HSE06 gives TiBr$_{2}$ (P$\bar{3}$m1) a calculated lowest direct bandgap of 2.81 eV. GW (G0W0@r2SCAN) predicts that alpha-AgSbS$_{2}$ (C2/c) has a calculated lowest direct bandgap of 2.35 eV, a QP renormalization factor Z$_{VBM}$ of 0.76, a spectral weight of the quasiparticle peak at the CBM of 0.78, a calculated E$_{gap}$ with SO coupling of 2.24 eV and a calculated direct band gap with SOC of 2.32 eV. As measured, AgSbS2 (C2/c) has a band gap of 1.7 eV (miargyrite).